First-principles data

| Compound | Space group | Case | Theory | Result |
|---|---|---|---|---|
| cubic PuTl₃ | No. 221 | - | LDA | heat of formation -0.16 eV atom⁻¹ |
| orthorhombic BaNiPb₂ | No. 63 | - | SevenNet-l3i5 (machine-learned potential) | heat of formation -0.31 eV atom⁻¹ |
| monoclinic vanadium tetrafluoride | No. 14 | spins ferromagnetic | r²SCAN | net magnetization 0.20 μ_B/atom |
| CoAl3 | P63/mmc | +1.5% uniaxial strain along [0001] | HSE12s | theoretical band-gap energy 0.00 eV |